Computed values

- Ti<sub>2</sub>Rh (I4/mmm, tetragonal): HSE06 (remark: doubtful: it includes the strain energy of another functional's geometry) formation energy -0.8 eV atom⁻¹
- Ca<sub>3</sub>BeN<sub>2</sub>O (P4/mmm, tetragonal): TPSS computed bandgap energy 1.3 eV